Relaxed structures from a DFT study of CH3CH(CH3)OH adsorbed on Rh(111) precovered with 1.9 (EtCp) per nm²

They can include metastable forms and reference structures, such as a clean host or a free molecule. Learned potentials proposed many of the starting structures, and made any amorphous part.

A slab (C24H35ORh100), relaxed in rev-vdW-DF2 with the first 50 atoms held:
160
Lattice="13.4753 0 0 -6.7377 11.67 0 0 0 25" pbc="T T F"
Rh 0 1.556 6
Rh 2.695 1.556 6
Rh 5.39 1.556 6
Rh 8.085 1.556 6
Rh 10.78 1.556 6
Rh -1.347 3.89 6
Rh 1.348 3.89 6
Rh 4.043 3.89 6
Rh 6.738 3.89 6
Rh 9.433 3.89 6
Rh -2.695 6.224 6
Rh 0 6.224 6
Rh 2.695 6.224 6
Rh 5.39 6.224 6
Rh 8.085 6.224 6
Rh -4.043 8.558 6
Rh -1.347 8.558 6
Rh 1.348 8.558 6
Rh 4.043 8.558 6
Rh 6.738 8.558 6
Rh -5.39 10.892 6
Rh -2.695 10.892 6
Rh 0 10.892 6
Rh 2.695 10.892 6
Rh 5.39 10.892 6
Rh 1.348 0.778 8.2
Rh 4.043 0.778 8.2
Rh 6.738 0.778 8.2
Rh 9.433 0.778 8.2
Rh 12.128 0.778 8.2
Rh 0 3.112 8.2
Rh 2.695 3.112 8.2
Rh 5.39 3.112 8.2
Rh 8.085 3.112 8.2
Rh 10.78 3.112 8.2
Rh -1.347 5.446 8.2
Rh 1.348 5.446 8.2
Rh 4.043 5.446 8.2
Rh 6.738 5.446 8.2
Rh 9.433 5.446 8.2
Rh -2.695 7.78 8.2
Rh 0 7.78 8.2
Rh 2.695 7.78 8.2
Rh 5.39 7.78 8.2
Rh 8.085 7.78 8.2
Rh -4.043 10.114 8.2
Rh -1.347 10.114 8.2
Rh 1.348 10.114 8.2
Rh 4.043 10.114 8.2
Rh 6.738 10.114 8.2
Rh -4.034 7.007 10.35
Rh 2.693 0.002 10.375
Rh 8.083 0.017 10.38
Rh 10.78 0.013 10.376
Rh 1.359 2.334 10.376
Rh 4.025 2.324 10.383
Rh 6.745 2.317 10.377
Rh 9.436 2.33 10.371
Rh 12.127 2.322 10.383
Rh -0.007 4.673 10.383
Rh 2.69 4.673 10.357
Rh 5.392 4.658 10.352
Rh 8.093 4.66 10.356
Rh 10.777 4.659 10.356
Rh -1.329 6.991 10.377
Rh 1.344 7.004 10.369
Rh 4.031 6.999 10.358
Rh 6.738 7.007 10.36
Rh -5.396 9.348 10.384
Rh -2.688 9.341 10.369
Rh 0.011 9.332 10.372
Rh 2.674 9.341 10.38
Rh 5.386 9.336 10.364
Rh -6.726 11.667 10.366
Rh -1.353 11.664 10.366
Rh -0.01 1.56 12.508
Rh 5.405 1.565 12.51
Rh -1.336 3.897 12.51
Rh 1.353 3.875 12.51
Rh 4.047 3.907 12.516
Rh 6.717 3.91 12.505
Rh -2.707 6.221 12.509
Rh 5.391 6.214 12.511
Rh 8.089 6.222 12.512
Rh -4.043 8.523 12.502
Rh -1.366 8.57 12.51
Rh 4.055 8.574 12.506
Rh -0.009 10.896 12.514
Rh 2.695 10.877 12.511
Rh 5.386 10.883 12.511
Rh 9.429 3.912 12.587
Rh 2.714 6.229 12.579
Rh 6.733 8.539 12.569
Rh -2.682 10.894 12.608
Rh 8.077 1.557 12.739
Rh 10.791 1.554 12.705
Rh -0.015 6.204 12.725
Rh 1.34 8.563 12.718
Rh -5.397 10.881 12.677
Rh 2.708 1.572 12.757
C 9.459 3.407 14.63
C 2.281 6.507 14.618
C -3.201 11.181 14.638
C 10.186 1.152 14.747
C 8.277 2.523 14.712
C 10.637 2.515 14.689
C 0.959 5.854 14.68
C 2.012 7.961 14.696
H 5.53 8.97 14.71
C -4.543 10.561 14.672
C -5.536 11.598 14.72
C 3.325 0.98 14.779
C 8.701 1.146 14.789
C 1.905 1.226 14.764
C -0.083 6.847 14.803
C 0.591 8.168 14.759
H 5.313 1.765 14.94
H 3.807 3.802 14.864
H 5.576 6.66 14.929
H -2.509 8.304 14.947
H 11.612 2.857 15.045
H 0.841 4.83 15.046
O 6.386 8.578 15.016
H -4.721 9.542 15.018
H 7.318 2.885 15.092
H -1.955 5.826 15.096
H 8.051 6.571 15.09
H 2.749 8.672 15.075
H -6.545 11.465 15.114
H 6.913 0.03 15.233
H 10.768 0.326 15.165
H 1.434 2.122 15.173
H 9.465 4.361 15.169
H 3.125 6.075 15.168
H 0.123 9.066 15.162
H -2.386 10.718 15.21
H 1.67 10.758 15.265
C 7.972 0.062 15.545
C 4.36 1.799 15.512
C -1.344 6.592 15.61
C 6.105 7.31 15.667
C 3.997 3.248 15.807
C -2.197 7.824 15.894
C 7.44 6.682 16.005
H 4.82 3.758 16.331
H 3.092 3.325 16.43
H 7.291 5.684 16.444
H -3.108 7.544 16.442
H 4.57 1.271 16.465
H -1.655 8.567 16.499
H -1.034 6.138 16.572
H 4.273 8.018 16.609
H 7.99 7.308 16.725
C 5.224 7.536 16.886
C 8.068 0.263 17.064
H 9.117 0.29 17.395
H 7.595 1.21 17.367
H 4.984 6.576 17.368
H 5.738 8.177 17.618
H 0.827 11.113 17.599

A slab (C24H35ORh100), relaxed in rev-vdW-DF2 with the first 50 atoms held:
160
Lattice="13.4753 0 0 -6.7377 11.67 0 0 0 25" pbc="T T F"
Rh 0 1.556 6
Rh 2.695 1.556 6
Rh 5.39 1.556 6
Rh 8.085 1.556 6
Rh 10.78 1.556 6
Rh -1.347 3.89 6
Rh 1.348 3.89 6
Rh 4.043 3.89 6
Rh 6.738 3.89 6
Rh 9.433 3.89 6
Rh -2.695 6.224 6
Rh 0 6.224 6
Rh 2.695 6.224 6
Rh 5.39 6.224 6
Rh 8.085 6.224 6
Rh -4.043 8.558 6
Rh -1.347 8.558 6
Rh 1.348 8.558 6
Rh 4.043 8.558 6
Rh 6.738 8.558 6
Rh -5.39 10.892 6
Rh -2.695 10.892 6
Rh 0 10.892 6
Rh 2.695 10.892 6
Rh 5.39 10.892 6
Rh 1.348 0.778 8.2
Rh 4.043 0.778 8.2
Rh 6.738 0.778 8.2
Rh 9.433 0.778 8.2
Rh 12.128 0.778 8.2
Rh 0 3.112 8.2
Rh 2.695 3.112 8.2
Rh 5.39 3.112 8.2
Rh 8.085 3.112 8.2
Rh 10.78 3.112 8.2
Rh -1.347 5.446 8.2
Rh 1.348 5.446 8.2
Rh 4.043 5.446 8.2
Rh 6.738 5.446 8.2
Rh 9.433 5.446 8.2
Rh -2.695 7.78 8.2
Rh 0 7.78 8.2
Rh 2.695 7.78 8.2
Rh 5.39 7.78 8.2
Rh 8.085 7.78 8.2
Rh -4.043 10.114 8.2
Rh -1.347 10.114 8.2
Rh 1.348 10.114 8.2
Rh 4.043 10.114 8.2
Rh 6.738 10.114 8.2
Rh 2.693 0.002 10.375
Rh 8.083 0.018 10.38
Rh 10.78 0.013 10.376
Rh 1.359 2.334 10.376
Rh 4.024 2.325 10.384
Rh 6.745 2.318 10.377
Rh 9.436 2.33 10.37
Rh 12.127 2.322 10.383
Rh -0.007 4.672 10.381
Rh 2.69 4.675 10.36
Rh 5.392 4.658 10.353
Rh 8.092 4.66 10.355
Rh 10.777 4.66 10.357
Rh -4.034 7.008 10.35
Rh -1.329 6.992 10.374
Rh 1.344 7.004 10.371
Rh 4.031 6.999 10.361
Rh 6.737 7.007 10.361
Rh -5.396 9.347 10.383
Rh -2.688 9.341 10.367
Rh 0.012 9.334 10.369
Rh 2.674 9.341 10.38
Rh 5.385 9.336 10.364
Rh -6.725 11.667 10.367
Rh -1.353 11.666 10.365
Rh -0.01 1.56 12.508
Rh 5.405 1.567 12.51
Rh -1.336 3.896 12.51
Rh 1.353 3.875 12.51
Rh 4.045 3.909 12.518
Rh 6.717 3.911 12.506
Rh -2.708 6.223 12.508
Rh 5.389 6.213 12.514
Rh 8.089 6.222 12.509
Rh -4.039 8.524 12.504
Rh -1.368 8.573 12.504
Rh 4.054 8.572 12.509
Rh -0.009 10.899 12.512
Rh 2.696 10.878 12.511
Rh 5.386 10.883 12.511
Rh 9.431 3.913 12.586
Rh 2.71 6.229 12.597
Rh 6.733 8.539 12.57
Rh -2.68 10.894 12.605
Rh 8.077 1.559 12.737
Rh 10.79 1.553 12.707
Rh -0.016 6.203 12.716
Rh 1.34 8.567 12.713
Rh -5.396 10.88 12.675
Rh 2.708 1.569 12.762
C 9.464 3.409 14.628
C 2.24 6.516 14.636
C -3.191 11.168 14.637
C 10.177 1.15 14.749
C 8.277 2.533 14.709
C 10.637 2.51 14.69
C 0.912 5.874 14.697
C 1.982 7.974 14.702
C 0.561 8.194 14.733
H 5.511 8.898 14.706
C -4.529 10.544 14.667
C -5.527 11.577 14.721
C 3.33 0.967 14.783
C 1.909 1.206 14.769
C 8.691 1.153 14.788
C -0.123 6.876 14.77
H 5.311 1.769 14.941
H 3.785 3.793 14.874
H 11.613 2.844 15.048
H 5.77 6.595 14.957
O 6.403 8.581 14.993
H -4.701 9.521 15.005
H 7.32 2.901 15.086
H 0.778 4.85 15.059
H 8.238 6.713 15.089
H -2.176 7.406 15.125
H 2.719 8.678 15.092
H 0.084 9.089 15.139
H -6.535 11.437 15.116
H 6.9 0.036 15.214
H 10.753 0.32 15.166
H 1.434 2.1 15.18
H 9.475 4.365 15.164
H 3.079 6.083 15.192
H -2.374 10.702 15.206
H -1.821 5.683 15.297
H 1.659 10.771 15.288
C 7.952 0.077 15.545
C 4.36 1.793 15.516
C -1.425 6.691 15.511
C 6.244 7.306 15.675
C 3.984 3.238 15.814
C 7.635 6.811 16.011
H 4.804 3.756 16.336
H 3.081 3.305 16.442
H 4.578 1.265 16.467
H 7.581 5.824 16.495
H 4.359 7.862 16.607
H 8.145 7.512 16.693
C 5.351 7.481 16.893
C -1.253 6.879 17.026
C 8.017 0.3 17.063
H 7.532 1.248 17.343
H -0.888 7.89 17.262
H 9.06 0.34 17.414
H -0.53 6.156 17.434
H 5.206 6.515 17.401
H -2.212 6.736 17.546
H 5.804 8.187 17.606
H 0.771 11.154 17.6

A slab (C24H35ORh100), relaxed in rev-vdW-DF2 with the first 50 atoms held:
160
Lattice="13.4753 0 0 -6.7377 11.67 0 0 0 25" pbc="T T F"
Rh 0 1.556 6
Rh 2.695 1.556 6
Rh 5.39 1.556 6
Rh 8.085 1.556 6
Rh 10.78 1.556 6
Rh -1.347 3.89 6
Rh 1.348 3.89 6
Rh 4.043 3.89 6
Rh 6.738 3.89 6
Rh 9.433 3.89 6
Rh -2.695 6.224 6
Rh 0 6.224 6
Rh 2.695 6.224 6
Rh 5.39 6.224 6
Rh 8.085 6.224 6
Rh -4.043 8.558 6
Rh -1.347 8.558 6
Rh 1.348 8.558 6
Rh 4.043 8.558 6
Rh 6.738 8.558 6
Rh -5.39 10.892 6
Rh -2.695 10.892 6
Rh 0 10.892 6
Rh 2.695 10.892 6
Rh 5.39 10.892 6
Rh 1.348 0.778 8.2
Rh 4.043 0.778 8.2
Rh 6.738 0.778 8.2
Rh 9.433 0.778 8.2
Rh 12.128 0.778 8.2
Rh 0 3.112 8.2
Rh 2.695 3.112 8.2
Rh 5.39 3.112 8.2
Rh 8.085 3.112 8.2
Rh 10.78 3.112 8.2
Rh -1.347 5.446 8.2
Rh 1.348 5.446 8.2
Rh 4.043 5.446 8.2
Rh 6.738 5.446 8.2
Rh 9.433 5.446 8.2
Rh -2.695 7.78 8.2
Rh 0 7.78 8.2
Rh 2.695 7.78 8.2
Rh 5.39 7.78 8.2
Rh 8.085 7.78 8.2
Rh -4.043 10.114 8.2
Rh -1.347 10.114 8.2
Rh 1.348 10.114 8.2
Rh 4.043 10.114 8.2
Rh 6.738 10.114 8.2
Rh 2.691 4.664 10.344
Rh 4.039 7 10.346
Rh 2.693 0 10.378
Rh 8.077 0.013 10.377
Rh 10.782 0.02 10.37
Rh 1.357 2.327 10.374
Rh 4.027 2.321 10.379
Rh 6.747 2.316 10.376
Rh 9.436 2.333 10.373
Rh 12.125 2.332 10.388
Rh -0.009 4.678 10.386
Rh 5.398 4.656 10.353
Rh 8.1 4.66 10.356
Rh 10.778 4.669 10.38
Rh -4.028 7.005 10.36
Rh -1.347 6.999 10.377
Rh 1.323 6.993 10.374
Rh 6.748 7.007 10.365
Rh -5.387 9.343 10.397
Rh -2.69 9.338 10.385
Rh -0.021 9.331 10.374
Rh 2.682 9.344 10.351
Rh 5.397 9.341 10.359
Rh -6.724 11.668 10.365
Rh -1.358 11.664 10.361
Rh -0.004 1.563 12.509
Rh 5.407 1.569 12.507
Rh -1.313 3.88 12.507
Rh 1.372 3.906 12.519
Rh 4.045 3.915 12.518
Rh 6.717 3.908 12.505
Rh 2.714 6.225 12.509
Rh 5.38 6.218 12.516
Rh 8.08 6.211 12.51
Rh -4.067 8.541 12.495
Rh 1.377 8.574 12.501
Rh 4.028 8.551 12.514
Rh -0.011 10.896 12.512
Rh 2.699 10.857 12.505
Rh 5.38 10.876 12.504
Rh 9.417 3.893 12.6
Rh -2.701 6.21 12.589
Rh 6.723 8.538 12.576
Rh -2.692 10.908 12.598
Rh 8.076 1.537 12.729
Rh 10.794 1.547 12.701
Rh -1.343 8.566 12.684
Rh -5.407 10.897 12.683
Rh 2.718 1.587 12.754
Rh 0.028 6.223 12.765
C 9.424 3.336 14.636
C -2.237 6.454 14.627
C -3.234 11.158 14.631
C 1.194 0.032 14.719
C 10.189 1.092 14.734
C 8.258 2.432 14.714
C 10.618 2.462 14.69
C -0.852 5.946 14.741
C -2.131 7.923 14.659
C -0.744 8.295 14.728
H 5.475 8.989 14.68
C -4.61 10.61 14.673
C 3.37 0.963 14.776
C 8.704 1.061 14.773
C 1.967 1.29 14.772
C 0.066 7.054 14.823
H 5.402 1.634 14.863
H 4.036 3.764 14.921
O 6.354 8.619 14.947
H 2.196 5.202 14.973
H 5.585 6.681 14.985
H -2.952 8.547 15.009
H -4.854 9.613 15.042
H 10.782 0.27 15.143
H 7.298 2.777 15.104
H 11.585 2.812 15.058
H -0.633 4.954 15.142
H 8.052 6.636 15.059
H 2.08 7.74 15.121
H -6.56 11.621 15.108
H 1.548 2.211 15.182
H 9.403 4.272 15.203
H -3.042 5.969 15.188
H -0.38 9.231 15.157
H -2.443 10.667 15.213
H 1.692 10.652 15.207
H 0.192 11.587 15.185
C 4.477 1.708 15.48
C 1.249 11.621 15.503
C 1.344 7.087 15.629
C 6.123 7.377 15.67
C 4.213 3.16 15.833
C 1.965 5.729 15.917
C 7.485 6.799 15.995
H 4.704 1.138 16.404
H 5.078 3.6 16.354
H 3.332 3.265 16.484
H 1.288 5.09 16.507
H 2.903 5.838 16.479
H 7.376 5.83 16.505
H 8.057 7.481 16.645
H 1.098 7.591 16.587
H 4.295 8.087 16.6
C 5.268 7.662 16.893
C 8.069 0.125 17.027
H 7.589 1.064 17.342
H 9.116 0.152 17.366
H 5.078 6.733 17.452
H 0.829 10.962 17.543
H 5.776 8.375 17.561
